Calculated properties

According to r2SCAN+rVV10, the reaction GeH4 → GeH3* + H* (dissociative adsorption) on bare Pt(111) facet (1.07 nm² surface cell) (remark: its electronic state is in doubt; other bonds change too) has a ZPE(product) − ZPE(separated reactants) of -0.07 eV.

According to r2SCAN meta-GGA, a Zn atom (bonded to 4 O; 3.53 Å from the defect) at an O vacancy (charge 0; the missing O was bonded to 2 Ga and 1 Zn; nearest metals Ga at 1.6 Å, Ga at 1.8 Å, Zn at 2.5 Å, Zn at 3.0 Å and Zn at 3.4 Å) in a-Ga-Zn-O (cation ratio Ga:Zn = 1:5) (remark: such values missed their lab check; a learned potential made the glass) has a zinc-67 quadrupolar coupling C_Q of -11.8 MHz and an electric-field-gradient (EFG) asymmetry η of 0.54.

According to r2SCAN ΔSCF on r2SCAN+rVV10 geometries, a surface Mo atom (bonded to 10 Mo, and to O of the adsorbate; 0.1 Å above the adsorbate-free surface's top heavy atom; one of 4 alike) beside intact adsorbed Ti(OiPr)4 on bare (110)-oriented molybdenum surface (surface concentration Γ = 0.65 nm⁻²) (remark: its lab check passed, but had no case like this) has a Mo 3d5/2 binding energy (referenced to the Fermi level, calibrated to one measured line) of 227.78 eV, a Mo 3d5/2 binding energy shift relative to the substrate peak of -0.12 eV, an initial-state contribution to the Mo 3d5/2 core-level shift relative to the substrate peak of 0.05 eV and a relaxation contribution to the Mo 3d5/2 chemical shift with respect to the substrate peak of -0.17 eV.

At the LAK on r2SCAN geometries level, an O atom (bonded to 3 Ga; 2.63 Å from the defect) at an O vacancy holding one H (charge +1; as H on metal; the missing O was bonded to 3 Ga; nearest metals Ga at 1.8 Å, Ga at 2.1 Å, Ga at 2.9 Å, Ga at 3.1 Å and Ga at 3.7 Å) in a-Ga-Zn-O (cation ratio Ga:Zn = 5:1) (remark: such values missed their lab check; a learned potential made the glass; includes a lasting rearrangement of the glass) shows an electric quadrupole coupling constant C_Q of the O-17 nucleus of 5.20 MHz.

At the r2SCAN meta-GGA level, an extra Fe atom in hydrogenated amorphous silicon nitride (SiN:H) with 20% H (charge -1, mean over cells' lowest sites) (remark: this method missed its lab check; the glass is a bond-switching model) shows a shortest interatomic distance from Fe of 1.66 Å.

At the r2SCAN meta-GGA level, an extra Co atom in organosilicate glass (SiCOH) with CH2 as a quarter of its bridges (charge +1, mean over cells) (remark: not checked against measurements; the glass is a bond-switching model) shows a barrier to diffuse 10 Å from its lowest-energy site of 0.82 eV.

At the r2SCAN meta-GGA level, the (S_{Ge}–O_{i}) defect complex in diamond-cubic Ge (at the measured lattice, charge +1, Cs symmetry, local vibrational mode: the highest of 3, an asymmetric Ge-O-Ge stretch) (remark: the cell may be too small) shows a mode kinetic energy fraction on the defect O of 0.91, a fractional contribution to the mode kinetic energy from a Ge neighbour 1.76 Å away from the O of the defect of 0.06, a fractional contribution to the mode kinetic energy from a Ge neighbour 1.80 Å away from the O of the defect of 0.03 and an angle of the mode eigenvector to a ⟨111⟩ axis at the defect's oxygen atom of 4 degrees.

According to BEEF-vdW on rescaled rev-vdW-DF2 geometries, outward diffusion of C at the Si/Ti-terminated C54-TiSi2(131) surface (axes a < b < c, 1.4 C atoms/nm², from the most stable site at most 2.15 Å below the surface to the most stable surface site) (remark: not checked against measurements; a host atom moved far off its site; a lower minimum on the inner side makes the barrier from there higher; the highest saddle may be that of a move along the surface; the saddle leads to a state with a displaced host atom) has an overall activation barrier Ea (not ZPE-corrected) of 0.31 eV.

According to r2SCAN+rVV10, the band of the symmetric N-C stretch of CH3 bonded to N (3 modes per cell) at the reacting site after the step La-O-H* + Hf(NMe2)4 → La-O-Hf(NMe2)3* + HNMe2 (earlier: LaCp3 binds at O-H and loses Cp as CpH, then H2O replaces the grafted group's Cp with OH, releasing CpH (twice)) on SiO2(101) (α-cristobalite, 4.9 single silanols/nm²) (cell area 1.6 nm²) (remark: such values missed their lab check in r2SCAN+rVV10; other bonds also changed, which the equation doesn't show; the product may have lower forms) has an ω_harm (lowest mode of the band) of 946 cm-1 and a harmonic vibrational frequency of the band's highest mode of 981 cm-1.

At the rev-vdW-DF2 level, AlCl3 surface species on a NiAl(100) slab with aluminum termination shows an adsorption-induced change in zero-point energy of 0.01 eV, a Bader net charge Q_ads of -1.40 e, a Δφ on adsorption at 1.0 nm² per adsorbate of 0.68 eV and a highest-frequency harmonic mode of the adsorbate of 526 cm-1.

At the DD-r2SCAN level, Mn on B's site in BN (F-43m) (net spin 2 μB at charge +2 and 1 μB at charge +1) (remark: such values missed their lab check) shows an E_rel (q = +2, from the q = +1 geometry) of 0.35 eV, a Huang–Rhys S of the final charge state +2 after a vertical transition at the geometry of charge state +1 of 2.8, an effective harmonic phonon energy of the q = +2 potential energy curve in the +2/+1 configuration coordinate diagram of 102 meV, an E_rel (q = +1, from the q = +2 geometry) of 0.37 eV, a Huang–Rhys S of the final charge state +1 after a vertical transition at the geometry of charge state +2 of 2.9 and an effective harmonic phonon energy of the q = +1 potential energy curve in the +2/+1 configuration coordinate diagram of 110 meV.

According to r2SCAN meta-GGA, a suspended (111)-oriented film, 1.19 nm in thickness, of Ag (#225) (5 atomic layers thick, top surface covered by an ordered fluorine overlayer at 6.9 atoms nm⁻²) has a vertical distance of fluorine above the slab's uppermost atom of 1.43 Å and a minimum distance between adsorbed F and its nearest Ag neighbor of 2.19 Å.